Calculated properties

Interstitial H in IrN2 (space group P21/c) was studied in r²SCAN, against HSE06's band edges, where its formation energy of H_i⁺ at the VBM equals 1.76 eV.

Within r²SCAN, against HSE06's band edges, H<sub>i</sub> in InS (space group I4/mmm) is found to have a formation energy of H_i⁺ at the VBM of 0.99 eV.

H<sub>i</sub> in AlAsGaSb (space group R3m) was studied in r²SCAN, against HSE06's band edges, where its formation energy of H_i⁺ at the VBM equals 1.39 eV.

Within r²SCAN+rVV10, against HSE06's band edges, H<sub>i</sub> in ordered Sn<sub>0.25</sub>Ge<sub>0.75</sub>Te (space group R3m) is found to have a formation energy of H_i⁺ at the VBM of 1.74 eV.

H<sub>i</sub> in As<sub>4</sub>CdIn<sub>4</sub>Se (space group R3m) was studied in r²SCAN+rVV10, against HSE06's band edges, where its formation energy of H_i⁺ at the VBM equals 0.99 eV.

H<sub>i</sub> in chalcopyrite As<sub>2</sub>CdGe was studied in r²SCAN, against HSE06's band edges, where its formation energy of H_i⁺ at the VBM equals 1.08 eV.

Within the study of a defect (r²SCAN+rVV10, against HSE06's band edges), H<sub>i</sub> in S<sub>6</sub>Sb<sub>3</sub>Tb (space group P2<sub>1</sub>/m) is found to have a formation energy of H_i⁺ at the VBM of 0.23 eV and a defect formation energy E<sub>f</sub> (E<sub>F</sub> at midgap, most favorable chemical potentials) of 0.99 eV.

Interstitial H in Hg2CdTe2Se (space group Cmc21) was studied in r²SCAN+rVV10, against HSE06's band edges, where its formation energy of H_i⁺ at the VBM equals 0.89 eV.